Calculated properties

Crystal  Symmetry  Method  Cell parameter a [Å]  Lattice parameter b [Å]  c [Å]
calcium tin hydride Ca5Sn3H  Fmmm, no. 69  DFT (r2SCAN)  11.56  11.56  14.92